First-principles data

Task: estimate the PBEsol result for GB diffusion of Pd in the Σ5 (310)[001] symmetric tilt GB of fcc Rh (remark: the same calculation in r2SCAN missed its lab check).
Answer: substitutional palladium energy relative to the most stable palladium state there 0.00 eV, energy of the Pd–vacancy complex on Rh sites above the most stable Pd configuration there 1.41 eV and Pd interstitial(cy) energy relative to the Pd ground-state configuration there 1.16 eV